Crystal	Space group	System	Theory	Remark	Result
cleavage of the Hf–O bond by aqueous H₂PO₄⁻ in the Hf(OH)₃-OHf(OH)₃ cluster model of HfO₂	-	3 further explicit waters, etchant at 1 mol/L, a path on which the metal first binds the new group	PBE0-D3(BJ)/SMD//B3LYP-D4	this method missed its lab check; in ωB97M-V/SMD it lies below a neighboring minimum, so is no barrier from that side; includes the metal's uptake of water; the metal may hold too few waters; forms with a further bridge, which can be much lower, were left out	Gibbs energy of activation Δ‡G for TS1 measured from the isolated reactants (formation of the Hf-O bond, 25 °C) -53.6 kJ mol⁻¹; G(TS2) − G(separated reactants) for H transfer at 25 °C -67.7 kJ mol⁻¹
C_i at the bcc Mo Σ33 (2̄ 1̄3 5)/(3̄ 3̄ 2) asymmetric boundary (33.6°)	-	site ranked 56 of 76 from the most stable by a learned potential, 0.72 solute atoms per nm²	RPBE	not checked against measurements	segregation energy, E_seg = E(segregated) − E(most stable site in bulk Mo) -0.28 eV
niobium	Im3̄m	in tension along [100], other stresses relaxed	RPBE	the same calculation in r2SCAN missed its lab check; in r2SCAN an instability sets in before the peak	ideal tensile strength (first maximum of the true stress) 16.4 GPa
methylated amorphous SiO2 (a model of SiOCH), with 2.8 Si-CH3 and 1.4 OH per nm²	-	reaction [C4H12NSi]* + Ru(tmm)(CO)3 → [C4H12NSi]Ru(tmm)(CO)2* + CO (Ru(tmm)(CO)3 = tricarbonyl(trimethylenemethane)ruthenium) at a full inhibitor layer of bis(dimethylamino)dimethylsilane (bound by SiMe2(NMe2)2 + H* → SiC4H12N* + C2H7N; 0.7 per nm²), 1.45 nm² cell	HSE06-D3(BJ)//r2SCAN+rVV10	not checked against measurements; one patch of a glass that a learned potential made; the slab may have a lower form	E(adsorbed products) − E(separated reactants) 0.55 eV; overall reaction energy, separated reactants to separated products 0.76 eV
oxidation of the Si-Si bond in the silicon cluster model Si(OH)₂F-SiH₃ by H₂O₂ in aqueous solution	-	3 further explicit waters, etchant at 1 mol/L, multistep oxidation	ωB97M-V/SMD//B3LYP-D4	this method missed its lab check	relative Gibbs energy of the pre-reactive complex (25 °C, separated reactants as zero) 17.4 kJ mol⁻¹; ΔG(INT) vs. separated reactants (adduct, 25 °C) 52.6 kJ mol⁻¹; ΔG‡ of TS2 for Si–O formation with Si–Si cleavage, O–O cleavage and H transfer at 25 °C, measured from the separated reactants 82.1 kJ mol⁻¹; free energy of the product complex with respect to the isolated reactants at 25 °C -535.3 kJ mol⁻¹
amorphous InGaZnO4 of low density (5.24 g/cm³)	-	O atom (of a hydroxyl; neighbours Zn at 2.03 Å (which has 4 O), Zn at 2.05 Å (4 O), In at 2.15 Å (5 O); H at 0.969 Å; 0.97 Å from the defect) at an O vacancy holding two H (charge +2; as one H on metal and a hydroxyl; the missing O was bonded to 2 Ga and 1 Zn; nearest metals Ga at 1.8 Å, Zn at 2.0 Å, Ga at 2.7 Å, Zn at 3.1 Å and Zn at 3.6 Å)	r2SCAN ΔSCF	a learned potential made the glass; without the cell's charged background, about 0.2 eV higher per unit of positive charge	ΔE_B(O 1s) with respect to the pristine-film O average 1.98 eV
otherwise H-passivated Si(110) surface	-	reaction SiH2CH3* + H* → SiH2* + CH4(g) (elimination from an adsorbed fragment; the group's CH3 leaves with the other site's H) at two bonded surface atoms (Ge-SiH2CH3 and Ge-H), 1.25 nm² cell	HSE06-D3(BJ)//r2SCAN+rVV10	not checked against measurements; the path's product lies well above the lowest	ΔE_rxn (to separated products) 1.86 eV; reaction energy (to the adsorbed products, before desorption) 1.71 eV; desorption energy E_des of the gaseous product 0.15 eV
the gas-phase dissociative ionization e⁻ + ScHEt2 → ScEt2 + H⁺ + 2 e⁻	-	-	r2SCAN-D4//ωB97X-D3(BJ)	not checked against measurements	thermodynamic threshold energy at 0 K 16.81 eV
amorphous Al₂O₃ with 7.2 OH per 100 Å² of surface	-	reaction [C2H5O]* + Ru(EtCp)2 → EtCp* + [C2H5O]Ru(EtCp) (Ru(EtCp)2 = bis(ethylcyclopentadienyl)ruthenium) at a full inhibitor layer of ethanol (bound by EtOH + OH* → C2H5O* + H2O; 5.4 per nm²), less one molecule per cell,, 1.11 nm² cell, gas at 10 Pa	transition-state theory on optB88-vdW//r2SCAN+rVV10	not checked against measurements; a higher saddle may lie on the way; from a constrained structure, not a true saddle; one patch of a glass that a learned potential made; the products lie above the transition state; the slab has a lower form; with estimated vibrations	lg(k/s⁻¹) for the reaction starting from the adsorbed state, 250 °C -27.5
tetragonal (P42/nmc) phase of Hf₀.₅Zr₀.₅O₂ doped with La on 6.25% of cation sites, with 1.56% of the O sites vacant for charge compensation	-	clamped to the polar phase's (001) plane at -1% biaxial strain, in its own lowest orientation, one quasi-random Hf15Zr15La2O63 cell	r2SCAN+rVV10	the tetragonal cell is distorted, and is tetragonal only on average	effective coordination number of lanthanum 7.1; average bond length l_av of La 2.413 angstrom; effective coordination number of hafnium 6.4; average bond length l_av of Hf 2.119 angstrom; effective coordination number of zirconium 6.7; average bond length l_av of Zr 2.149 angstrom
V_O close to the interface in SiO₂/Si(001) model 2	-	0.8 Å into the Si from interface 1, at a site bonded to 2 Si	DFT-HSE06	one site in one model; shallow levels aren't counted	stable charge state throughout the Si band gap 0.00 e
the gas-phase dissociative ionization e⁻ + GeH2(CF3) → GeH(CF3) + H⁺ + 2 e⁻	-	-	B2GP-PLYP-D3(BJ)//ωB97X-D3(BJ)	not checked against measurements	thermodynamic threshold energy at 0 K 15.84 eV
cubic yttrium oxide	Ia3̄	N at the O position (N_O), charge 0, spin 1/2, about C1 symmetry, nucleus: O with 4 Y at 2.22 to 2.34 Å, 4.6 Å from the atom with the most spin	DFT-HSE06	-	oxygen-17 hyperfine interaction tensor eigenvalue closest to zero -3.78 MHz; intermediate-magnitude principal value of the ¹⁷O hyperfine tensor -3.82 MHz; oxygen-17 hyperfine interaction tensor eigenvalue farthest from zero -11.8 MHz; core-polarization contribution to the ¹⁷O isotropic hyperfine coupling constant 2.15 MHz
slab model of the orthorhombic Pca21 ZrO₂ (011) surface (free-standing, 12 cation layers)	-	polar axis c, bare, faces named by its polarization as cut	r2SCAN+rVV10	not checked against measurements; the film left that phase as it relaxed, and what it became depends on the search	interlayer spacing between cation layers 1 and 2 (numbered from the positively polarized surface) 1.138 angstrom; interlayer spacing between cation layers 2 and 3 (numbered from the positively polarized surface) 2.495 angstrom; interlayer spacing between cation layers 3 and 4 (numbered from the positively polarized surface) 1.308 angstrom; interlayer spacing between cation layers 4 and 5 (numbered from the positively polarized surface) 2.348 angstrom; interlayer spacing between cation layers 5 and 6 (numbered from the positively polarized surface) 1.369 angstrom; interlayer spacing between cation layers 6 and 7 (numbered from the positively polarized surface) 2.310 angstrom
interstitial F at the coherent interface of C54 TiSi2(001) with O-terminated α-quartz SiO2(0001)	-	most stable site, one solute atom per 0.59 nm², matched at 1:1 surface cells, rotated by 0.1°, SiO2 strained by -2.9% and -3.4%, with a the shortest axis and c the longest	DFT-r2SCAN	an idealized interface, with no sites tried inside the SiO2	shortest F-Si distance from the solute 1.66 angstrom; atoms-in-molecules (AIM) charge of the F solute atom -0.91 e; Voronoi cell volume of the F solute 16.5 Å^3
the gas-phase reaction Sn(NMe2)3(OH) → Sn(NMe2)2(OH) + NMe2	-	-	CCSD(T)//PBE0-D3(BJ)	not checked against measurements	BDE at 298 K 244.3 kJ mol⁻¹
amorphous HfO2 with 6.7 OH per nm²	-	reaction O-H* + HfCp2Cl2 → O-Hf(C5H5)Cl2* + CpH (HfCp2Cl2 = dichlorobis(cyclopentadienyl)hafnium) at a full inhibitor layer of (dimethylamino)trimethylsilane (bound by SiMe3(NMe2) + H* → SiC3H9* + C2H7N; 2.5 per nm²), less one molecule per cell,, 1.19 nm² cell, gas at 10 Pa	transition-state theory on HSE06-D3(BJ)//r2SCAN+rVV10	not checked against measurements; from a constrained structure, not a true saddle; one patch of a glass that a learned potential made; other bonds change too; with estimated vibrations	log₁₀ of the net reaction rate per surface site (s⁻¹) at 150 °C, side reactions ignored -19.0; log₁₀ of the net reaction rate per surface site (s⁻¹) at 250 °C, side reactions ignored -15.0; log₁₀ of the net reaction rate per surface site (s⁻¹) at 350 °C, side reactions ignored -12.9
gas-phase reaction Pt(dmae)2 → Pt(dmae) + dmae	-	dmae: 2-dimethylaminoethoxo	CCSD(T)//PBE0-D3(BJ)	not checked against measurements	BDE at 298 K 548.1 kJ mol⁻¹
a-In–Ga–Zn–O with cation ratio In:Ga:Zn = 1:3:6	-	O atom (bonded to 1 In and 2 Zn; 3.23 Å from the defect) at an O vacancy (charge 0; the missing O was bonded to 2 Ga and 1 Zn; nearest metals Ga at 1.3 Å, Ga at 1.3 Å, Zn at 3.0 Å, Zn at 3.0 Å and Zn at 3.5 Å)	LAK on r2SCAN geometries	such values missed their lab check; a learned potential made the glass; includes a lasting rearrangement of the glass	¹⁷O quadrupolar coupling constant C_Q 4.50 MHz
neutral Ag atom interacting with a neutral Tl atom in vacuum	-	lowest electronic state found, positive if the Tl end is positive	scalar-relativistic r2SCAN	-	dipole moment at a separation of 1.5 Å 0.58 D; dipole moment at a separation of 1.6 Å 0.48 D; dipole moment at a separation of 1.8 Å 0.92 D; dipole moment at a separation of 2 Å 0.97 D; dipole moment at a separation of 2.2 Å 1.13 D; dipole moment at a separation of 2.4 Å 1.43 D
benzotriazole adsorbed on Si(100)-(2×1), with one OH and one H on each dimer, and every OH on the same side of the row	-	coverage 0.85 per nm², intact	r2SCAN+rVV10	-	adsorbate charge state from Bader charge analysis (net charge, electron gain negative) 0.05 e; E_vac(after adsorption) − E_vac(before adsorption) -0.34 eV
YCuAl	P6̄2m	r2SCAN structure	PBEsol + Boltzmann transport with a constant relaxation time	the same calculation in r2SCAN missed its lab check on Hall coefficients for a constant mean free path	295 K ordinary Hall coeff. (low field, B along a, − for electrons, + for holes) 2.19 ×10⁻¹⁰ m³/C; ordinary Hall coefficient R_0 in the low-field limit (T = 295 K, H ∥ c, negative for electrons) 5.99 ×10⁻¹⁰ m³/C; direction-averaged ordinary low-field Hall coefficient R_H at 295 K (negative for electrons) 3.46 ×10⁻¹⁰ m³/C
Nb(C₂H₅)F₄···Al(C₂H₅)₂F product complex formed by gas-phase ligand exchange between NbF₅ and Al(C₂H₅)₃	-	singlet	ωB97X-D3(BJ)	-	ΔS with respect to the free reactants at 298 K and 1 bar -179.6 J/(mol K); r(F–Al) for the extra bond linking the two reactants 1.84 angstrom; F-Al Mayer bond order (extra bond between the reactants) 0.53; net Hirshfeld charge on the first reactant moiety -0.08 e
amorphous Hf2Si2O5N2	-	reaction Si-N + NH3 → Si-NH2 + H-N of one molecule with one Si-N bond, at one 1.7 Å bond picked as typical, with the attacked Si bonded to 2 O and 2 N, and the leaving N to 3 Si at angles of 122° and 123° to the bond	transition-state theory on r2SCAN+rVV10	not checked against measurements; a learned potential made the glass; other bonds change too; may be several orders of magnitude too high; the search is unsure in glasses with a metal; includes the molecule's move from another atom, where it may react more easily; rough, as the saddle's unstable mode wasn't resolved; the attacked bond doesn't fully break; a higher saddle may lie on the way; no tunnelling or back reaction	log10(k/s⁻¹) at 25 °C, with the molecule already next to the bond -48.0